Computed values

crystal; method; remark; G_ads (harmonic), 10 Pa, 200 °C [eV]; G_ads (harmonic), 10 Pa, 300 °C [eV]; G_ads (harmonic), 10 Pa, 400 °C [eV]
Mo(321) with adsorbed CH₃; r²SCAN+rVV10//rev-vdW-DF2; the same calculation in rev-vdW-DF2 missed its lab check on binding energies; -1.63; -1.39; -1.16
CuCl adsorbed on Cu(111); r²SCAN+rVV10//rev-vdW-DF2; the same calculation in rev-vdW-DF2 missed its lab check on binding energies; -1.76; -1.53; -1.30
Al(C2H5)2Cp adsorbed on Al-terminated γ-TiAl(110); r²SCAN+rVV10//rev-vdW-DF2; "the same calculation in rev-vdW-DF2 missed its lab check on binding energies; some starts fell apart, so it may be short-lived; the slab's lower magnetic state isn't used"; 0.19; 0.50; 0.80
HI adsorbed on Si-terminated ZrSi2(021) (axes c < a < b); r²SCAN+rVV10//rev-vdW-DF2; the same calculation in rev-vdW-DF2 missed its lab check on binding energies; 0.61; 0.83; 1.04